Computed values

* Zn2V3MnO8 (C2/m), neutral V vacancy (site 1 of 2), 28-atom cell: r2SCAN meta-GGA D(E) averaged from about 0.4 eV below to about 0.4 eV above E_F 0.249 states/eV per atom, spin polarization near the Fermi level -3.51 %, M_tot per cell 1.586 μ_B, max. atomic spin moment m_s 2.694 μ_B
* ZnCa2SrN (Pmmm): SOGGA D(E) averaged from about 0.4 eV below to about 0.4 eV above E_F 0.709 states/eV per atom
* Ga3In2NiY3 (P31m), Al substitutional on Ga, 1 of 9 replaced: HSE06 hybrid DFT D(E) averaged from about 0.4 eV below to about 0.4 eV above E_F 0.287 states/eV per atom
* Ti2Sn (P63/mmc), Bi substituting for Sn, 1 in 12: rMS-RPBEl (remark: doubtful: the average over energy may be far from the value at the Fermi level itself, and can even change the other way) D(E) averaged from about 0.4 eV below to about 0.4 eV above E_F 0.896 states/eV per atom
* Pd3Au4 (Immm): r2SCAN+SOC D(E) averaged from about 0.4 eV below to about 0.4 eV above E_F 0.635 states/eV per atom
* Zr2GaSb3 (P-4m2), Pb substituting for Ga, 1 in 4: DFT (PBEsol) D(E) averaged from about 0.4 eV below to about 0.4 eV above E_F 0.365 states/eV per atom
* RuO2 (P42/mnm), Zr substituting for Ru, 1 in 8: HSE06 hybrid DFT D(E) averaged from about 0.4 eV below to about 0.4 eV above E_F 0.236 states/eV per atom
* Sn2Ag8Mg (P-1), neutral Ag vacancy (site 1 of 4), 33-atom supercell: DFT-LDA D(E) averaged from about 0.4 eV below to about 0.4 eV above E_F 0.290 states/eV per atom